Calculated properties

[r²SCAN] AuCo3Sc4 [P4/mmm, No. 123]: plasma energy ħω_p = 4.42 eV, √⟨v_F²⟩ = 5.65 ×10⁵ m/s, bulk resistivity × electron mean free path = 15.7 ×10⁻¹⁶ Ω m², minimum unscreened plasma frequency = 4.40 eV, largest principal plasma frequency = 4.47 eV, electrical resistivity times electron mean free path (ρ·λ) for transport along the best axis = 15.1 ×10⁻¹⁶ Ω m²
[r²SCAN] Ga4Ti2Er [I4/mmm, No. 139]: plasma energy ħω_p = 2.75 eV, √⟨v_F²⟩ = 3.15 ×10⁵ m/s, bulk resistivity × electron mean free path = 21.9 ×10⁻¹⁶ Ω m², minimum unscreened plasma frequency = 2.63 eV, largest principal plasma frequency = 2.98 eV, electrical resistivity times electron mean free path (ρ·λ) for transport along the best axis = 19.8 ×10⁻¹⁶ Ω m²
[r2SCAN+rVV10] NiZrSnS3 [Cmcm]: plasma energy ħω_p = 0.43 eV, √⟨v_F²⟩ = 1.61 ×10⁵ m/s, bulk resistivity × electron mean free path = 471 ×10⁻¹⁶ Ω m², minimum unscreened plasma frequency = 0.21 eV, largest principal plasma frequency = 0.57 eV, electrical resistivity times electron mean free path (ρ·λ) for transport along the best axis = 277 ×10⁻¹⁶ Ω m²
[r²SCAN] Ti3C2O [C2/m]: plasma energy ħω_p = 4.54 eV, √⟨v_F²⟩ = 4.60 ×10⁵ m/s, bulk resistivity × electron mean free path = 11.8 ×10⁻¹⁶ Ω m², minimum unscreened plasma frequency = 4.01 eV, largest principal plasma frequency = 4.79 eV, electrical resistivity times electron mean free path (ρ·λ) for transport along the best axis = 10.7 ×10⁻¹⁶ Ω m²
[r²SCAN] TiFeCoGe [F-43m]: plasma energy ħω_p = 3.61 eV, √⟨v_F²⟩ = 4.73 ×10⁵ m/s, bulk resistivity × electron mean free path = 18.5 ×10⁻¹⁶ Ω m²
[r²SCAN] Zn6Au2Ba [P4/mmm, No. 123]: plasma energy ħω_p = 6.34 eV, √⟨v_F²⟩ = 9.65 ×10⁵ m/s, bulk resistivity × electron mean free path = 12.4 ×10⁻¹⁶ Ω m², minimum unscreened plasma frequency = 4.49 eV, largest principal plasma frequency = 7.08 eV, electrical resistivity times electron mean free path (ρ·λ) for transport along the best axis = 10.1 ×10⁻¹⁶ Ω m²
[r²SCAN] Sn3GaCa4 [Pmm2, No. 25]: plasma energy ħω_p = 2.37 eV, √⟨v_F²⟩ = 5.14 ×10⁵ m/s, bulk resistivity × electron mean free path = 48.0 ×10⁻¹⁶ Ω m², minimum unscreened plasma frequency = 0.98 eV, largest principal plasma frequency = 3.47 eV, electrical resistivity times electron mean free path (ρ·λ) for transport along the best axis = 24.3 ×10⁻¹⁶ Ω m²
[r²SCAN] ZnMg2Sc2 [I4/mmm, No. 139]: plasma energy ħω_p = 3.08 eV, √⟨v_F²⟩ = 3.34 ×10⁵ m/s, bulk resistivity × electron mean free path = 19.0 ×10⁻¹⁶ Ω m², minimum unscreened plasma frequency = 2.65 eV, largest principal plasma frequency = 3.27 eV, electrical resistivity times electron mean free path (ρ·λ) for transport along the best axis = 17.6 ×10⁻¹⁶ Ω m²
[r²SCAN] SnCuSc [P63mc, No. 186]: plasma energy ħω_p = 1.98 eV, √⟨v_F²⟩ = 4.44 ×10⁵ m/s, bulk resistivity × electron mean free path = 60.9 ×10⁻¹⁶ Ω m², minimum unscreened plasma frequency = 1.37 eV, largest principal plasma frequency = 2.22 eV, electrical resistivity times electron mean free path (ρ·λ) for transport along the best axis = 49.8 ×10⁻¹⁶ Ω m²
[r²SCAN] AuMnLaGe2 [I-4m2, No. 119]: plasma energy ħω_p = 3.43 eV, √⟨v_F²⟩ = 5.12 ×10⁵ m/s, bulk resistivity × electron mean free path = 23.9 ×10⁻¹⁶ Ω m², minimum unscreened plasma frequency = 3.42 eV, largest principal plasma frequency = 3.43 eV, electrical resistivity times electron mean free path (ρ·λ) for transport along the best axis = 20.5 ×10⁻¹⁶ Ω m²
[r²SCAN] Sc3TeS [P21/m]: plasma energy ħω_p = 2.23 eV, √⟨v_F²⟩ = 2.50 ×10⁵ m/s, bulk resistivity × electron mean free path = 25.8 ×10⁻¹⁶ Ω m², minimum unscreened plasma frequency = 1.72 eV, largest principal plasma frequency = 2.70 eV, electrical resistivity times electron mean free path (ρ·λ) for transport along the best axis = 18.8 ×10⁻¹⁶ Ω m²
[r²SCAN] Bi2Ca3O7 [Cmc21, No. 36]: plasma energy ħω_p = 2.10 eV, √⟨v_F²⟩ = 3.37 ×10⁵ m/s, bulk resistivity × electron mean free path = 41.2 ×10⁻¹⁶ Ω m², minimum unscreened plasma frequency = 0.11 eV, largest principal plasma frequency = 2.94 eV, electrical resistivity times electron mean free path (ρ·λ) for transport along the best axis = 20.8 ×10⁻¹⁶ Ω m²
[r²SCAN] Nb5Ge [Cmmm, No. 65]: plasma energy ħω_p = 3.69 eV, √⟨v_F²⟩ = 3.62 ×10⁵ m/s, bulk resistivity × electron mean free path = 14.0 ×10⁻¹⁶ Ω m², minimum unscreened plasma frequency = 3.18 eV, largest principal plasma frequency = 4.38 eV, electrical resistivity times electron mean free path (ρ·λ) for transport along the best axis = 10.6 ×10⁻¹⁶ Ω m²
[r²SCAN] Ir3Fe [Pm-3m, No. 221]: plasma energy ħω_p = 5.01 eV, √⟨v_F²⟩ = 3.72 ×10⁵ m/s, bulk resistivity × electron mean free path = 8.42 ×10⁻¹⁶ Ω m²
[r2SCAN+U] FeNi3Ac4O12 [P-1, No. 2]: plasma energy ħω_p = 2.56 eV, √⟨v_F²⟩ = 5.55 ×10⁵ m/s, bulk resistivity × electron mean free path = 44.0 ×10⁻¹⁶ Ω m², minimum unscreened plasma frequency = 2.10 eV, largest principal plasma frequency = 2.76 eV, electrical resistivity times electron mean free path (ρ·λ) for transport along the best axis = 39.7 ×10⁻¹⁶ Ω m²
[r2SCAN+rVV10] RhY6As2 [P-62m, No. 189]: plasma energy ħω_p = 2.01 eV, √⟨v_F²⟩ = 3.18 ×10⁵ m/s, bulk resistivity × electron mean free path = 40.9 ×10⁻¹⁶ Ω m², minimum unscreened plasma frequency = 1.37 eV, largest principal plasma frequency = 2.90 eV, electrical resistivity times electron mean free path (ρ·λ) for transport along the best axis = 21.1 ×10⁻¹⁶ Ω m²
[r²SCAN] Ni3BaAs2 [C2/m, No. 12]: plasma energy ħω_p = 2.82 eV, √⟨v_F²⟩ = 2.58 ×10⁵ m/s, bulk resistivity × electron mean free path = 17.4 ×10⁻¹⁶ Ω m², minimum unscreened plasma frequency = 1.70 eV, largest principal plasma frequency = 3.70 eV, electrical resistivity times electron mean free path (ρ·λ) for transport along the best axis = 11.2 ×10⁻¹⁶ Ω m²
[r²SCAN] GaRuY2 [P4/mmm, No. 123]: plasma energy ħω_p = 4.51 eV, √⟨v_F²⟩ = 6.20 ×10⁵ m/s, bulk resistivity × electron mean free path = 15.9 ×10⁻¹⁶ Ω m², minimum unscreened plasma frequency = 4.48 eV, largest principal plasma frequency = 4.57 eV, electrical resistivity times electron mean free path (ρ·λ) for transport along the best axis = 15.7 ×10⁻¹⁶ Ω m²
[r²SCAN] BiZr3 [P21/m, No. 11]: plasma energy ħω_p = 2.66 eV, √⟨v_F²⟩ = 2.83 ×10⁵ m/s, bulk resistivity × electron mean free path = 20.9 ×10⁻¹⁶ Ω m², minimum unscreened plasma frequency = 1.96 eV, largest principal plasma frequency = 2.97 eV, electrical resistivity times electron mean free path (ρ·λ) for transport along the best axis = 16.8 ×10⁻¹⁶ Ω m²
[r²SCAN] SrIrAs [I41md]: plasma energy ħω_p = 2.48 eV, √⟨v_F²⟩ = 3.19 ×10⁵ m/s, bulk resistivity × electron mean free path = 31.0 ×10⁻¹⁶ Ω m², minimum unscreened plasma frequency = 2.40 eV, largest principal plasma frequency = 2.52 eV, electrical resistivity times electron mean free path (ρ·λ) for transport along the best axis = 25.9 ×10⁻¹⁶ Ω m²
[r2SCAN+rVV10] BaSbAs [Amm2, No. 38]: plasma energy ħω_p = 2.72 eV, √⟨v_F²⟩ = 5.58 ×10⁵ m/s, bulk resistivity × electron mean free path = 41.0 ×10⁻¹⁶ Ω m², minimum unscreened plasma frequency = 0.82 eV, largest principal plasma frequency = 3.80 eV, electrical resistivity times electron mean free path (ρ·λ) for transport along the best axis = 24.9 ×10⁻¹⁶ Ω m²
[r²SCAN] PtMgAs [F-43m, No. 216]: plasma energy ħω_p = 6.04 eV, √⟨v_F²⟩ = 7.80 ×10⁵ m/s, bulk resistivity × electron mean free path = 11.2 ×10⁻¹⁶ Ω m²
[r²SCAN] La3Pd8Au [R3m]: plasma energy ħω_p = 1.97 eV, √⟨v_F²⟩ = 2.95 ×10⁵ m/s, bulk resistivity × electron mean free path = 42.0 ×10⁻¹⁶ Ω m², minimum unscreened plasma frequency = 1.71 eV, largest principal plasma frequency = 2.08 eV, electrical resistivity times electron mean free path (ρ·λ) for transport along the best axis = 37.6 ×10⁻¹⁶ Ω m²
[r2SCAN+rVV10] YbPrSe3 [Cmcm, No. 63]: plasma energy ħω_p = 0.62 eV, √⟨v_F²⟩ = 1.37 ×10⁵ m/s, bulk resistivity × electron mean free path = 252 ×10⁻¹⁶ Ω m², minimum unscreened plasma frequency = 0.46 eV, largest principal plasma frequency = 0.77 eV, electrical resistivity times electron mean free path (ρ·λ) for transport along the best axis = 193 ×10⁻¹⁶ Ω m²